| crystal | symmetry | case | functional | remark | surface energy [J m-2] |
|---|---|---|---|---|---|
| NaCuC<sub>2</sub> (110) surface | P4/mmm | film 13.1 angstroms in thickness | r2SCAN+rVV10 | doubtful: it includes the strain energy of another functional's geometry | 0.31 |
| BaMoSbO<sub>6</sub> (11-20) surface | P312 | film 10.8 angstroms in thickness | r2SCAN+D3(BJ)-ATM | - | 0.68 |
| Y3RhPd2InSn2 | Amm2 | (010) surface, 6.6 Å film | DFT (r2SCAN) | - | 1.35 |
| SrCuIn<sub>3</sub> (100) surface | I4mm | film 6.7 angstroms in thickness | MACE-MPA-0 (machine-learned potential) | - | 0.60 |
| Mg3La2Zn3 | R3m | (11-20) surface, 10.0 Å film | hybrid DFT (HSE06) | doubtful: it includes the strain energy of another functional's geometry | 0.94 |
| Ag<sub>6</sub>ZnSn<sub>2</sub> (110) surface | Immm | film 5.7 angstroms in thickness | DFT (r2SCAN) | - | 0.46 |
| potassium tetrachloroferrate(III) | P2<sub>1</sub>/c | (001) slab, film 4.9 angstroms in thickness | DFT-PBEsol | - | 0.05 |
| SrMgZn (101) surface | P4/nmm | film 7.9 angstroms in thickness | MACE-MPA-0 (machine-learned potential) | - | 0.63 |
| LaPdIn4 | Cmcm | (110) surface, 8.8 Å film | HISS | doubtful: it includes the strain energy of another functional's geometry | 1.01 |
| EuHg<sub>3</sub> (0001) surface | P6<sub>3</sub>/mmc | film 5.0 angstroms in thickness | hybrid DFT (HSE06) | not the ground state; doubtful: it includes the strain energy of another functional's geometry | 0.44 |
| FeCoPt (100) surface | I4mm | film 4.0 angstroms in thickness | HSE12s | doubtful: it includes the strain energy of another functional's geometry | 1.73 |
| TiIrZn<sub>2</sub> (110) surface | F-43m | film 10.8 angstroms in thickness | hybrid DFT (HSE06) | doubtful: it includes the strain energy of another functional's geometry | 1.68 |
| InGaAlAs<sub>3</sub> (11-20) surface | P3m1 | film 10.3 angstroms in thickness | PBEsol+D3(BJ) | doubtful: it includes the strain energy of another functional's geometry | 0.93 |
| RhPt<sub>2</sub>Zn (11-20) surface | R-3m | film 9.6 angstroms in thickness | vdW-DF-cx | doubtful: it includes the strain energy of another functional's geometry | 2.52 |
| MnNi<sub>3</sub>Ga<sub>2</sub> (10-10) surface | P-3m1 | film 3.5 angstroms in thickness | PBEsol+SOC | - | 1.96 |
| CoNi<sub>3</sub>Al<sub>3</sub> (100) surface | Imm2 | film 4.0 angstroms in thickness | EAM (force field) | - | 2.37 |
| Gd<sub>2</sub>CCl (11-20) surface | R-3m | film 3.6 angstroms in thickness | SevenNet-l3i5 (machine-learned potential) | - | 0.55 |
| AuAl | P63/mcm | (0001) surface, 4.8 Å film | HSEsol | doubtful: it includes the strain energy of another functional's geometry | 1.16 |
| MgPb<sub>3</sub>S<sub>2</sub>Se<sub>2</sub> (11-20) surface | R3m | film 8.2 angstroms in thickness | DFT (r2SCAN) | doubtful: it includes the strain energy of another functional's geometry | 0.27 |
| Sc<sub>3</sub>Pd<sub>2</sub>Cu (10-10) surface | P-3m1 | film 4.0 angstroms in thickness | r2SCAN+SOC | doubtful: it includes the strain energy of another functional's geometry | 1.47 |
| ScAuAg (100) surface | P4/nmm | film 3.5 angstroms in thickness | hybrid DFT (HSE06) | doubtful: it includes the strain energy of another functional's geometry | 1.39 |
| IrRh<sub>4</sub> (110) surface | I4/m | film 8.5 angstroms in thickness | hybrid DFT (HSE06) | doubtful: it includes the strain energy of another functional's geometry | 2.84 |
| CoSb2-type iridium pernitride (010) surface | - | film 9.8 angstroms in thickness | DFT-PBEsol | - | 2.61 |
| MnCoPt<sub>2</sub>Ni<sub>2</sub> (110) surface | P2/m | film 13.7 angstroms in thickness | hybrid DFT (HSE06) | doubtful: it includes the strain energy of another functional's geometry | 1.71 |
| ordered Hg<sub>0.5</sub>Zn<sub>0.5</sub>S (010) surface | Pna2<sub>1</sub> | film 11.9 angstroms in thickness | DFT-PBEsol | - | 0.33 |
| TaNi<sub>4</sub>P<sub>2</sub> (001) surface | P4<sub>2</sub>/mnm | film 5.2 angstroms in thickness | hybrid DFT (HSE06) | doubtful: it includes the strain energy of another functional's geometry | 2.14 |
| Bi<sub>3</sub>AsS<sub>3</sub> (010) surface | P2<sub>1</sub>/m | film 4.1 angstroms in thickness | HISS | doubtful: it includes the strain energy of another functional's geometry | 0.20 |
| La<sub>2</sub>Sb (101) surface | P4/nmm | film 8.2 angstroms in thickness | hybrid DFT (HSE06) | doubtful: it includes the strain energy of another functional's geometry | 0.94 |
| ThRuSi<sub>3</sub> (100) surface | I4mm | film 8.4 angstroms in thickness | hybrid DFT (HSE06) | doubtful: it includes the strain energy of another functional's geometry | 1.62 |
| AuAg (0001) surface | P-3m1 | film 9.5 angstroms in thickness | DFT (r2SCAN) | - | 0.74 |
| VW<sub>8</sub>Mo<sub>4</sub> (0001) surface | R-3m | film 11.7 angstroms in thickness | DFT (r2SCAN) | - | 3.49 |
| InGa<sub>2</sub>As<sub>3</sub> (100) surface | C2 | film 12.3 angstroms in thickness | SevenNet-l3i5 (machine-learned potential) | - | 0.48 |